{"compound": "clean Si(001)-2×1 with its top two layers of Ge", "system": "neutral Ge atom on Si's site, 2.36 nm² cell", "method": "HSE06-D3(BJ)//r²SCAN+rVV10", "remark": "r2SCAN+rVV10 missed its lab check", "third-layer segregation energy between the dimer rows, referenced to the ninth layer, negative if favourable [eV]": -0.03, "segregation energy to the 3rd atomic layer from the 9th, under a dimer row (negative = energetically favored) [eV]": 0.00, "segregation energy from layer 9 to layer 4 (between dimer rows), negative if favorable [eV]": -0.02, "layer-9-to-layer-4 segregation energy, beneath-dimer-row position, negative values favour segregation [eV]": 0.03, "segregation energy from the ninth to the sixth atomic layer, negative if favourable [eV]": 0.00}